First-principles data

According to r²SCAN+rVV10//rev-vdW-DF2, gaseous GaC4Cl2H10N in the saturated vapor over solid Ga2(NHtBu)2Cl4 (P21/c molecular crystal with 2 formula units in the primitive unit cell) (remark: the same calculation in rev-vdW-DF2 missed its lab check on differences between like compounds; melting and decomposition are ignored; a very soft mode may overstate the entropy and pressure) has a mole fraction (at the temperature where the vapor pressure is 1 Torr) of 5e-08.